- Se4SnW (P-6m2, No. 187), Bi_Sn, 1 in 4: PBE+D3(BJ) density of states within about 0.4 eV of the Fermi energy 0.342 states/eV per atom
- ordered CdSe0.5Te0.5 (P3m1, No. 156), Bi_Te, 1 in 9: DFT (PBE) (remark: doubtful) total spin magnetic moment of the cell 0.000 μB, maximum atom-resolved spin moment 0.000 μB
- ε-indium(II) selenide (P-6m2, No. 187), Ge_In (site 2 of 2), under +1.5% of biaxial strain in the (0001) plane, 1 in 16: PBE+D3(BJ) (remark: doubtful: the moment doesn't fit the electron count, so bands are partly filled on this k-mesh) total spin magnetic moment of the cell 0.770 μB, maximum atom-resolved spin moment 0.074 μB
- NbO8Ti2V (Cmm2, No. 35): DFT (PBEsol) V/N 10.6 Å3/atom
- AgInNi (I4mm, No. 107): RPBE formation energy from the elements 0.06 eV atom⁻¹
- GeNiPdSi (P2_1, No. 4), Cu_Ni, 1 in 8: DFT (PBEsol) energy of substitution 0.98 eV
- Li2NbO6Ta (R-3, No. 148): MACE-MPA-0+D3(BJ) (machine-learned potential) formation energy from the elements -2.78 eV atom⁻¹
- Rb3CuO2 (P21/c), K substituting for Rb (site 2 of 3), 1 in 12: DFT (PBE) (remark: doubtful: it includes the strain energy of another functional's geometry) energy of substitution -0.10 eV
- In3Ga3As2PSb3 (Pm): PBEsol+D3(BJ) (remark: doubtful: it includes the strain energy of another functional's geometry) mixing enthalpy with respect to Pm InGaAsSb and Pm InGaPSb 7.911 meV per atom
- Al2C2Cr3Ti (P3m1, No. 156): DFT (PBE) density of states within about 0.4 eV of the Fermi energy 0.682 states/eV per atom
- WMoSe2S2 (P3m1), neutral Se vacancy (site 3 of 4), 36-atom cell, from the pure elements: r2SCAN meta-GGA (remark: doubtful: it includes the strain energy of another functional's geometry) formation energy 2.61 eV
- AsGaInSb (R3m, No. 160), Sb_As^{×}, 28-atom cell, from the pure elements: DFT (PBE) (remark: doubtful: it includes the strain energy of another functional's geometry) formation energy 0.62 eV
- ordered NbAs0.5P0.5 (Pc, No. 7), (010)-oriented surface, 9.6 Å film: WC WF 3.83 eV
- 3C-SiC (F-43m), (110) surface, 6.2 Å film, hydrogen-capped: rSCAN electron affinity χ 2.56 eV
- magnesium metavanadate (MgV2O6) (C2/m, No. 12), (010)-oriented surface, 5.2 Å film: DFT (PBEsol) electron affinity χ 5.17 eV
- ordered ZnS0.5Se0.5 (P3m1, No. 156), (11-20)-oriented surface, 7.9 Å film: DFT-LDA electron affinity χ 3.57 eV
- half-Heusler GePtTi (F-43m, No. 216): DFT (PBEsol) formation energy from the elements -0.90 eV atom⁻¹
- Au2Ga2In (P6_3/mmc, No. 194), (0001)-oriented surface, 12.8 Å film: r2SCAN meta-GGA E_surf 0.79 J m-2
- stishovite (silicon(IV) oxide) (P4_2/mnm, No. 136), (001)-oriented surface, 5.4 Å film: HSE06@PBE electron affinity χ 3.07 eV; vs experiment: SiO2 (phase not stated): electron affinity = 0.9 eV
- ScSn3 (P6_3/mmc, No. 194): r2SCAN meta-GGA density of states within about 0.4 eV of the Fermi energy 0.562 states/eV per atom
- CdTeMoO6 (P-421m), Al substituting for Cd, 1 in 4: PBE+D3(BJ) (remark: doubtful) total spin magnetic moment of the cell 0.398 μB, maximum atom-resolved spin moment 0.061 μB
- NiAs-type BiNi (P63/mmc): DFT (PBE) density of states within about 0.2 eV of the Fermi energy 0.629 states/eV per atom, mean carrier speed at the Fermi energy 6.248 10⁵ m/s
- GeRuS (Pmn2_1, No. 31), Mn_Ru, 12.5% Mn: DFT (PBE) total spin magnetic moment of the cell 1 μB, maximum atom-resolved spin moment 1.299 μB
- CaFe2P2 (I4/mmm, No. 139), (100)-oriented surface, 3.8 Å film: DFT-LDA net magnetization 0.53 μB per atom
- Al5As3PSb (Cm, No. 8): r²SCAN+D3(BJ) (remark: doubtful) me* 0.33 m_0
- antifluorite K2PtCl6 (Fm-3m): DFT (PBEsol) a-axis length 9.711 angstrom; vs experiment: a = 9.73 Å (K2PtCl6 type)
- C3GeSi4 (P-43m, No. 215), Al_Si, 1 in 16: DFT (PBEsol) energy of substitution 0.44 eV
- IrPt (R-3m, No. 166): DFT (PBEsol) formation energy from the elements 0.08 eV atom⁻¹
- elemental barium (Ba) (Im-3m, No. 229): DFT (PBEsol) a-axis length 4.892 angstrom, ρ_calc 3.895 g cm⁻³, nearest-neighbor distance averaged over all atoms 4.237 angstrom, mean bond length at the Ba site for 8-fold coordination 4.237 angstrom; vs experiment: a = 5.025 Å (293 K), density = 3.594 g/cm³ (at STP)
- CuAu-ordered GaP0.5As0.5: r2SCAN meta-GGA Hill-averaged shear modulus GH 52.58 GPa, Hill-averaged Young's modulus 129.3 GPa, C11 159.0 GPa, C12 25.56 GPa, C13 54.94 GPa, C33 129.5 GPa
- TaN (P63/mmc), (10-10) surface, 7.6 Å film: DFT (PBE) E_surf 2.18 J m-2
- CdHg2ZnS2Se2 (Pmm2): r2SCAN meta-GGA mean bond length at the Hg site for 4-fold coordination 2.619 angstrom